| Crystal | Case | Theory | Remark | EB(Ru 3d5/2) (EF = 0, calibrated to one experimental line) [eV] | ΔEB(Ru 3d5/2) relative to the substrate line [eV] | Ru 3d5/2 XPS shift due to initial-state effects, measured from the substrate's own peak [eV] | Ru 3d5/2 final-state shift vs. the substrate line [eV] |
|---|---|---|---|---|---|---|---|
| pristine ruthenium (0001) substrate | surface Ru atom (bonded to 9 Ru, and to F of the adsorbate; level with the adsorbate-free surface's top heavy atom; one of 6 alike) beside reacted F2 (split into 2 × F (on Ru)), surface concentration Γ = 0.99 nm⁻² | r2SCAN ΔSCF on r2SCAN+rVV10 geometries | its lab check passed, but had no case like this; other products may be lower | 279.74 | -0.25 | -0.18 | -0.07 |